Calculated properties

| crystal | system | theory | remark | thermodynamically stable charge state with the Fermi level at the Ge valence band maximum [e] | equilibrium defect charge for the Fermi level at E_C of Ge [e] |
|---|---|---|---|---|---|
| interstitial H atom near the interface of a GeO2 layer on Ge(001) | interface 1, 6.3 Å deep in Ge, 2 bonded Ge neighbours when charged +1, 1 when charged -1 | r2SCAN meta-GGA | one site in one model; shallow levels aren't counted; its depth differs with its charge | 1 | -1 |